rev-vdW-DF2 run on the reaction CO* → C* + O* on Al/Rh-terminated RhAl(110) (remark: not checked against measurements) finished: reaction energy at infinite separation of the adsorbed species = 1.41 eV
ωB97M-V/C-PCM//B3LYP-D4 run on SiON wet-etch step in which OH⁻ cleaves the Si-N bond of the model cluster Si(NHSiH₃)(OSiH₃)(OH)-NHSiH₃ in water, 3 further explicit waters, etchant at 1 mol/L, associative path (remark: this method missed its lab check) finished: G(reactant complex) − G(separated reactants) at 25 °C = -1.7 kJ/mol, Gibbs free energy of the first transition state (Si-O bond formation) relative to the separated reactants at 25 °C = 35.3 kJ/mol, Gibbs free energy of the first intermediate (adduct) relative to the separated reactants at 25 °C = 0.5 kJ/mol, Gibbs energy ΔG of transition state 2 (transfer of hydrogen) relative to the infinitely separated reactants at 25 °C = 34.4 kJ/mol, Gibbs free energy change from the separated reactants to the second intermediate, an adduct, at 25 °C = 28.7 kJ/mol, Gibbs free energy of the product complex relative to the separated reactants at 25 °C = -38.4 kJ/mol
ωB97M-V/SMD//B3LYP-D4 with no outer waters run on aqueous-phase transformation of the distorted octahedral complex [Hf(OH)₄(H₂O)₂] into the trigonal bipyramidal complex [Hf(OH)₄(H₂O)] (both singlets), balanced by liquid water (remark: not checked against measurements) finished: standard-state Gibbs free energy change (25 °C) = 10.7 kJ/mol
CCSD(T)//ωB97X-D3(BJ) run on electron-induced heterolytic cleavage AlF(OH)₂ → Al(OH)₂⁺ + F⁻ in the gas phase (remark: not checked against measurements; a structure keeps a stray imaginary mode) finished: thermochemical threshold E_th(0 K) = 10.70 eV
DFT-r2SCAN run on amorphous InGaZnO₄, O atom (of a hydroxyl; neighbours Zn at 1.93 Å (which has 4 O), Ga at 1.96 Å (6 O); H at 0.992 Å; 0.99 Å from the defect) at interstitial H (charge -1; as a hydroxyl; nearest metals Zn at 2.2 Å, Ga at 2.2 Å, Ga at 2.6 Å, Zn at 2.8 Å and In at 3.1 Å) (remark: such values missed their lab check; a learned potential made the glass; metals trap two of the electrons, and in HSE06 such forms are almost never as stable as charge +1; includes a lasting rearrangement of the glass; the sign means little, as η is near 1) finished: oxygen-17 quadrupolar coupling C_Q = -4.52 MHz, EFG asymmetry parameter η = 0.94
r²SCAN on r²SCAN+rVV10 geometries run on pristine α-Al₂O₃(0001), reacted SiH4 (split into SiH3 (on Al and O) and H (on Al)), coverage 0.73 per nm² (remark: other products may be lower) finished: vacuum level with the adsorbate relative to that of the adsorbate-free surface = 0.00 eV
ωB97M-V//ωB97X-D3(BJ) run on gas-phase dissociation Pd(PMe3)⁺ → Pd + PMe3⁺ (remark: not checked against measurements; unsure, as CCSD(T) disagrees) finished: D(0 K) = 2.94 eV
HSE06 (partly with r²SCAN force constants) + T-matrix and Boltzmann transport run on AlN, Fe substituting for Al, charge +1, 4 unpaired electrons, no free-carrier scattering, 1e20 defects/cm³ (remark: the same calculation in r2SCAN missed its lab check on dopants that give free carriers; leaves out scattering by the defect's spin or reorientation) finished: avg. phonon-defect scattering rate (ΔM only, f = 2 THz) = 0.15 ns⁻¹, avg. phonon-defect scattering rate (ΔM only, f = 3 THz) = 0.90 ns⁻¹, avg. phonon-defect scattering rate (ΔM only, f = 4 THz) = 3.8 ns⁻¹, avg. phonon-defect scattering rate (ΔM only, f = 6 THz) = 56 ns⁻¹, avg. phonon-defect scattering rate (ΔM only, f = 8 THz) = 52 ns⁻¹, avg. phonon-defect scattering rate (ΔM only, f = 12 THz) = 41 ns⁻¹
r²SCAN+rVV10 run on amorphous Si3N4 with 4.3 NH2 and 4.3 NH per nm², reaction [C6H4N3]* + Mo(CO)6 → [C6H4N3]Mo(CO)5* + CO at a full inhibitor layer of benzotriazole (bound by benzotriazole + NH2* → C6H4N3* + NH3; 3.4 per nm²), less one molecule per cell,, 1.16 nm² cell (remark: an unconfirmed saddle; one patch of a glass that a learned potential made; the slab has a lower form) finished: r‡(Mo–N) for the reacting atoms = 3.46 angstrom, r‡(Mo–C) for the reacting atoms = 3.42 angstrom
r²SCAN+rVV10 run on zirconium-doped tetragonal HfO₂ (P42/nmc) at 50% cation substitution, dopants stacked in consecutive adjacent cation planes normal to the polar structure's b axis, stress-free, Hf16Zr16O64 cell (remark: this method missed its lab check; functionals disagree widely) finished: average clamped static dielectric constant = 60.4, smallest principal component of the clamped static dielectric tensor = 17.5, intermediate principal clamped static permittivity ε^S = 80.1, highest principal static k value at fixed strain = 83.6
DFT-PBEsol run on polar orthorhombic (Pca21) HfO₂ with Ce on 18.8% of the cation sites, stress-free, one quasi-random Hf26Ce6O64 cell, uniform polarization reversal with the polar and spacer layers swapping roles (remark: not checked against measurements) finished: total energy change on polarization reversal with the dopant configuration frozen = 1.3 meV per formula unit, P_s = ΔP/2 along the c axis = 45.5 μC/cm²
r²SCAN+rVV10 run on the 180° domain wall on (010) in polar orthorhombic (Pca21) HfO2, with the tetragonal pattern kept and the polar layers shifted by half a cell, strained across the polar axis by +3% along a and 0% along b (remark: not checked against measurements) finished: σ_DW = 302.8 mJ/m², coherent domain-wall motion barrier per step, with O kept in its cation tetrahedron = 35.0 mJ/m², difference in polarization between the two sides of the wall, O staying in its cation tetrahedron = 94.1 μC/cm², expansion perpendicular to the domain wall = 14 pm
rev-vdW-DF2//r²SCAN+rVV10 run on clean (0001) surface of ruthenium, reaction Ti(NMe2)4 → C8H23N4Ti* + H* (by C-H scission; Ti(NMe2)4 = tetrakis(dimethylamido)titanium), 1.01 nm² cell (remark: not checked against measurements) finished: reaction energy from the separated reactants to the adsorbed products = -3.58 eV
LDA on r²SCAN+rVV10 geometries run on shorted FeCAP made of (001)-oriented Pca21 HfO₂ and Cu(111) electrodes, 8 cation planes thick, fcc Cu strained to fit the film, abrupt single-domain model, polarization counted from cubic fluorite (remark: the same calculation in r2SCAN+rVV10 missed its lab check; the electrode is strained by up to 5.3%; includes any change in the interface's bonding) finished: n-type SBH difference between polarization states (away from minus toward the electrode) = -0.19 eV
harmonic transition-state theory on RPBE//rev-vdW-DF2 run on reaction Si(CH3)2(N(CH3)2)* → Si(CH3)(N(CH3)2)* + CH3* on Mo(110) finished: lg(k_fwd/s⁻¹) at 200 °C = 6.6, lg(k_fwd/s⁻¹) at 300 °C = 7.7, lg(k_fwd/s⁻¹) at 400 °C = 8.5, lg(k_rev/s⁻¹) at 300 °C, site-normalised, unit coverages = 3.0
PBEsol on rescaled r²SCAN geometries run on Mo₂N (#141) (remark: not checked against measurements) finished: bulk Sharvin conductance per unit area in the [010] direction at room temperature = 0.954 ×10¹⁵ S/m²